Calculated properties

## missing arsenic atom near the interface of Al₀.₂₅Ga₀.₇₅As coherently grown on GaAs(001), 6.4 Å into the GaAs from interface 1, at a site bonded to 4 Ga
r2SCAN meta-GGA results
remark: one site in one model; shallow levels aren't counted; the defect moves or rebonds away from this site
thermodynamically stable charge state for E_F at the GaAs valence band maximum: 1 e
stable defect charge state at E_F = E_C of GaAs: -3 e